Simulation summary

formula & space group & case & functional & remark & E_form [eV atom⁻¹] \\
\hline
NdPt3 & Pm-3m & - & MACE-MPA-0 (machine-learned potential) & - & -0.87 \\
ordered Hf0.5Ti0.5C & P4/mmm & - & MACE-MPA-0 (machine-learned potential) & - & -0.89 \\
Bi2Te3 & R-3m & two-dimensional crystal, 1L & optB88-vdW & doubtful: it includes the strain energy of another functional's geometry & -0.15 \\
W2MoSi6 & C222 & - & DFT-PBE & doubtful: it includes the strain energy of another functional's geometry & -0.34 \\
ordered Cd0.2Zn0.8S & R3m & - & DFT-PBE & doubtful: it includes the strain energy of another functional's geometry & -0.70 \\
Sr2Pt2Cd & Immm & - & MACE-MPA-0 (machine-learned potential) & - & -0.75 \\
GaSc2AlO6 & R3 & - & RPBE & doubtful: it includes the strain energy of another functional's geometry & -2.71 \\
InGaSeTe & Cm & two-dimensional crystal, 1L & rev-vdW-DF2 & - & -0.23 \\
Li2NbBiO6 & R-3 & - & DFT-PBEsol & - & -1.92 \\
Sn3GeS4Se4 & P3m1 & - & vdW-DF-C09 & doubtful: it includes the strain energy of another functional's geometry & -0.41 \\
ordered PtGe0.5Si0.5 & P2_1/m & - & DFT (LDA) & doubtful: it includes the strain energy of another functional's geometry & -0.61 \\
ordered InSb0.75As0.25 & P-43m & - & r²SCAN+D4 & - & -0.24 \\